Calculated properties

## TaAu2Cu (P4mm, tetragonal)
PET-OMAD-S (machine-learned potential) results
remark: without LO-TO splitting
ω_max(Γ): 211 cm-1

## Cu2InSn (Pmmn), (100) surface, 8.1 Å film
LDA results
remark: doubtful
N(E) within ~0.2 eV of EF: 0.465 states/eV per atom

## MgLi2SiS4 (I-42m)
RS-DDH results
calculated electronic band gap: 4.9 eV

## BaSrZrMnO6 (F-43m)
TASK results
remark: not the ground state
maximum local spin moment: 3.017 μB